| formula | symmetry | case | theory | remark | result |
|---|---|---|---|---|---|
| InGaZnO4 (amorphous, quench rate = 270 K/ps) | - | O atom (neighbours Zn at 1.98 Å (which has 4 O), In at 2.04 Å (5 O), Zn at 2.10 Å (4 O), Zn at 2.11 Å (4 O); 2.33 Å from the defect) at interstitial H (charge 0; as H on metal; nearest metals Zn at 1.7 Å, Ga at 2.4 Å, Zn at 2.5 Å, Ga at 2.8 Å and In at 3.0 Å) | DFT-r2SCAN | a learned potential made the glass; the structure isn't a minimum in HSE06; this form is never the stable one in HSE06 | local s spin magnetization inside the PAW sphere 0.006 electrons; atomic p spin population (PAW sphere) 0.119 electrons |
| the gas-phase reaction GeH3(OH) → GeH2 + H2O | - | - | ωB97M(2)//PBE0-D3(BJ) | not checked against measurements | one-step activation enthalpy at 298 K 247.5 kJ/mol |
| EtSH adsorbed on bare Si(100), with buckled dimers (p(2×2)) | - | undissociated, 0.85 molecules/nm² | rev-vdW-DF2//r2SCAN+rVV10 | the same calculation in r2SCAN+rVV10 missed its lab check; at best metastable, as a reacted form is lower in r2SCAN+rVV10 | adsorption energy E_ads (negative = exothermic) -1.29 eV |
| amorphous In-Zn oxide (In:Zn = 1:1) | - | O atom (bonded to 4 Zn; 3.96 Å from the defect) at interstitial H (charge -1; as a hydroxyl; nearest metals Zn at 2.4 Å, Zn at 2.6 Å, Zn at 2.7 Å, Zn at 2.7 Å and Zn at 2.9 Å) | DFT-r2SCAN | not checked against measurements; a learned potential made the glass; it may ionize in a larger cell; metals trap two of the electrons, and in HSE06 such forms are almost never as stable as charge +1; includes a lasting rearrangement of the glass; without the cell's charged background, about 0.2 eV higher per unit of positive charge; with the core hole its sign may differ | initial-state ΔBE(O 1s) vs. the O mean in the defect-free film 0.45 eV; initial-state contribution to the O 1s binding energy shift, referenced to the same atom with no defect present 0.16 eV |
| the gas-phase dissociation C2H4⁺ → C2H3⁺ + H | - | parent molecule: ethylene | ωB97M-V//ωB97X-D3(BJ) | not checked against measurements | dissociation energy at 0 K 2.92 eV |
| amorphous oxide of In and Ga in the atomic ratio 1:2 | - | In atom (bonded to 6 O at 2.05 to 2.41 Å), pristine structure from quench run 1 | LAK on r2SCAN geometries | such values missed their lab check, which had only other elements; a learned potential made the glass | ¹¹⁵In C_Q -325 MHz |
| bare, unpassivated (-111) surface of the monoclinic polymorph of HfO2 | - | C atom (in C5HF6O2; bonded to H and 2 C) of reacted hexafluoroacetylacetone (enol) (split into C5HF6O2 (on Hf) and H (on O)), surface coverage 0.76 nm⁻² | r2SCAN+rVV10 | other products may be lower | internuclear distance of the carbon-hydrogen bond 1.08 Å; minimum bond distance r_min(C–C) 1.38 Å; d_max(C–C) 1.41 Å; height h above the top non-H atom of the adsorbate-free slab 2.3 Å |
| 4H-SiC(0001) slab whose top-layer Si atoms are each capped with a single H | - | etch step (*C)2SiF2 + HF(g) + H2O(g) → (*C)SiF3 + *CH + H2O(g) (HF breaking the Si-C back bond, with H2O as the proton's relay; once the site has reacted with 1 HF), 0.98 nm² surface cell | r2SCAN+rVV10 | this method missed its lab check on barriers; on the hexagonally stacked one of this polytype's two terraces | forward barrier from the adsorbed state 2.28 eV; E(TS) − E(separated reactants) 1.53 eV |
| gaseous FeCp(OH)⁺ | - | quartet, cation of: (cyclopentadienyl)(hydroxo)iron | r2SCAN-D4//ωB97X-D3(BJ) | a ground state's spin is unsure | ΔE_elec(sextet − quartet) 0.15 eV; electronic energy difference E(doublet) − E(quartet) 0.10 eV |
| hydrogenated amorphous silicon carbonitride (a-SiCN:H, 39 at.% H, Si36N22C28H54 cell) | - | one CH4 molecule, in the limiting constriction of one cell, whose centre lies 2.11 Å from the nearest atom of the undistorted network, shortest contact 1.95 Å for H···H | transition-state theory on r2SCAN+rVV10 | not checked against measurements; the glass is a bond-switching model; uncertain by an order of magnitude or more; a real film may be far more permeable | log10 of that cell's dilute-gas permeability in mol/(m s Pa) at 25 °C -19.0; log10 of that cell's dilute-gas permeability in mol/(m s Pa) at 200 °C -17.2; log10 of that cell's dilute-gas permeability in mol/(m s Pa) at 400 °C -16.2 |
| N on O's site in amorphous In-Ga-Zn oxide (In:Ga:Zn = 1:1:2) | - | at an O site originally bonded to In at 2.04 Å, Zn at 2.07 Å, Zn at 2.10 Å, In at 2.17 Å, Fermi level at the conduction band minimum, against ½N2 and ½O2 | DFT-r2SCAN | a learned potential made the glass; not checked against measurements, and a related check on crystals missed; one site in one model | charged-state formation energy (q = +1) 5.00 eV; charged-state formation energy (q = -1) 3.91 eV |
| the gas-phase dissociation SiCl2BrI → SiCl2I + Br | - | - | CCSD(T)//ωB97X-D3(BJ) | not checked against measurements | 0 K bond dissociation energy 3.78 eV |
| YMgCu4 | F-43m, no. 216 | single-crystalline, (111) top surface, I ∥ [10-1], specularity parameter p = 0 at all surfaces | r2SCAN + a Boltzmann size-effect model | not checked against measurements; its bulk resistivity comes from a calculation that missed its lab check | film resistivity ρ at t = 5 nm, T = 295 K 27.1 μΩ cm; film resistivity ρ at t = 10 nm, T = 295 K 20.0 μΩ cm; film resistivity ρ at t = 20 nm, T = 295 K 16.5 μΩ cm |
| H interstitial in amorphous In-Ga-Zn-O (In:Ga:Zn = 1:3:6) | - | total charge -1, r(H–Zn) = 1.67 Å, r(H–In) = 1.91 Å, r(H···O) = 2.54 Å to the nearest O | DFT-r2SCAN | a learned potential made the glass; this method's wavenumbers just missed their lab check | highest H vibrational frequency in the harmonic approximation 1520 cm-1; Bader charge on H -0.43 e |
| the gas-phase dissociative electron attachment e⁻ + AlH(OMe)2 → Al(OMe)2⁻ + H | - | - | PBE0-D3(BJ)//ωB97X-D3(BJ) | not checked against measurements | thermodynamic threshold (T = 0 K) 2.05 eV |
| gas-phase electron-impact dissociative ionization TiOI2 + e⁻ → I⁺ + TiOI + 2e⁻ | - | - | r2SCAN-D4//ωB97X-D3(BJ) | not checked against measurements; includes a large, rough spin-orbit shift | thermodynamic threshold (T = 0 K) 13.62 eV |
| gas-phase RhH(CO)3 + H2O → RhH2(OH)(CO)3 oxidative addition transition state | - | singlet-state reaction | ωB97X-D3(BJ) | - | magnitude of ν_imag 1214 cm-1; sum of Hirshfeld atomic charges Σq over the fragment from reactant 1 0.20 e |
| gas-phase reaction GaH3 + H2S → GaH2(SH) + H2 | - | - | PBE0-D3(BJ) | - | imaginary frequency of the transition state (absolute value) 1103 cm-1; d(S-H) of the breaking bond in the transition state 1.636 Å; d(Ga-H) of the breaking bond in the transition state 1.716 Å; R(H-H) at the transition state, bond formation 1.111 Å; TS Ga-S bond distance (bond being made) 2.469 Å |
| the aqueous cleavage of the Si-N bond of Si(NHSiH3)2(NH2)-NHSiH3 (a cluster model of silicon nitride) by acid hydrolysis with H3O⁺ | - | 3 further explicit waters, etchant at 1 mol/L, associative path | ωB97M-V/C-PCM//B3LYP-D4 | this method missed its lab check | Gibbs free energy of association of the separated reactants into the reactant complex at 25 °C -21.8 kJ/mol; Gibbs energy change from the separated reactants to the first intermediate (adduct) at 25 °C 1.7 kJ/mol; Gibbs free energy of the second intermediate (adduct) relative to the separated reactants at 25 °C 23.7 kJ/mol; G(TS3, H transfer) − G(isolated reactants) at 25 °C 21.6 kJ/mol; Gibbs free energy of the third intermediate (adduct) relative to the separated reactants at 25 °C -27.2 kJ/mol; ΔG‡ of TS4 (Si–N bond scission) measured from the separated reactants at 25 °C -22.5 kJ/mol |
| Al3Nb | I4/mmm | randomly placed interstitial O atoms, D022 structure, 3.1 per 100 lattice sites | r2SCAN on PBEsol geometries | - | N(EF) 0.097 states/(eV atom) |
| ZnF2(110) surface | - | reaction Zn* + F* + Hacac(g) → Zn(acac)* + HF(g) at a top Zn atom (originally bonded to 5 F), 1.65 nm² surface cell | rev-vdW-DF2//r2SCAN+rVV10 | not checked against measurements | reaction energy of the ligand uptake step -0.25 eV |
| gas-phase DEA channel HOCH2CH2OH + e⁻ → CH2CH2OH⁻ + OH | - | parent molecule: ethylene glycol | ωB97M-V//ωB97X-D3(BJ) | not checked against measurements | thermodynamic threshold (T = 0 K) 3.41 eV |
| MoCl4 + Al(CH3)3 → Mo(CH3)Cl3 + Al(CH3)2Cl (gas-phase ligand exchange) | - | - | r2SCAN-D4//ωB97X-D3(BJ) | not checked against measurements | ΔHr(T = 298 K) -59.6 kJ/mol |
| Rh | Fm-3m, no. 225 | substitutional cobalt dopant | DFT-r2SCAN | - | on-site magnetic moment of the solute 2.2 Bohr magnetons; defect-induced change in total magnetic moment 3.5 Bohr magnetons |
| Hf adatom on a freestanding 2H-WSe2 monolayer | - | - | DFT-HSE06 | the same atoms are lower as another defect; not checked against measurements | binding energy of the free neutral atom to the sheet (positive if bound) 1.15 eV |
| second activated complex formed as water breaks the Si–Ge bond of Si(GeH3)(OH)2-GeH3 (a cluster mimicking SiGe) in an aqueous medium | - | 3 further explicit waters, in pure water, associative path; at this point: Si-Ge breaks | ωB97M-V/SMD//B3LYP-D4 | - | WBI of the Si–Ge bond to the leaving group 0.38; partial charge on the central Si from IAO population analysis 1.41 e; leaving-germanium IAO charge -0.26 e |
| MgCp2 adsorbed on bare TiN(100) | - | undissociated, 0.86 molecules/nm² | r2SCAN+rVV10 | the program warned about an electronic state | deformation energy of the substrate 0.04 eV; distortion energy of the adsorbate, E_dist,ads 0.01 eV; interaction energy of adsorbate and substrate frozen in their adsorbed geometries -0.87 eV; nonlocal dispersion component of E_ads -0.48 eV |
| the gas-phase reaction Fe(CO)4(OH2) → Fe(CO)4 + H2O | - | - | a collision-limit estimate on PBE0-D3(BJ) | not checked against measurements; a ground state's spin is unsure; at the collision or kT/h limit | log10 of the upper limit to the high-pressure-limit rate constant (s⁻¹) at 200 °C 13.0; log10 of the upper limit to the high-pressure-limit rate constant (s⁻¹) at 300 °C 13.1; log10 of the upper limit to the high-pressure-limit rate constant (s⁻¹) at 400 °C 13.1 |
| diffusion of the N self-interstitial along the (10-12) twin boundary in WC-type TaN | - | - | DFT-r2SCAN | not checked against measurements | Em along [1-210] 0.99 eV; Em along [10-1-1] 3.40 eV; lowest activation energy for migration along the boundary minus that in the bulk -1.71 eV; migration barrier in the easiest direction minus the bulk's, plus the segregation energy -6.90 eV |
| the reaction Si2Cl6* → 2 SiCl3* on Si-terminated tetragonal MoSi2(112) | - | - | optB88-vdW//rev-vdW-DF2 | not checked against measurements | reaction energy at infinite separation of the adsorbed species -1.69 eV |
| the gas-phase dissociation Fe(CO)(NO)2 → Fe(NO)2 + CO | - | - | ωB97M-V//ωB97X-D3(BJ) | not checked against measurements; spin-contaminated | 0 K bond dissociation energy 0.84 eV |
| transition state (TS) for gas-phase formation of W(OSiF(OSiH3)2)Cl4 and HCl from WCl5 and SiF(OH)(OSiH3)2 | - | doublet path; second reactant: a molecular model of a silanol beside a fluoride; surface modeled: silica | ωB97X-D3(BJ) | - | length of the developing hydrogen–chlorine bond 1.48 Å; H–Cl Mayer bond order (forming bond) 0.60 |